compound & symmetry & case & method & mean outward shift of the defect site's first shell of neighbours [Å] & largest shift of a host atom [Å] \\
\hline
In$_{6}$AlP$_{6}$Sb & No. 160 & neutral Al-on-P antisite (Al$_{\mathrm{P}}$) (site 5 of 6), calculated in a cell of 42 atoms & r2SCAN meta-GGA & 0.072 & 0.090 \\
Ga$_{2}$Ti$_{2}$O$_{7}$ & No. 14 & neutral Ga-on-Ti antisite (Ga$_{\mathrm{Ti}}$), calculated in a cell of 44 atoms & DFT (PBEsol) & 0.025 & 0.132 \\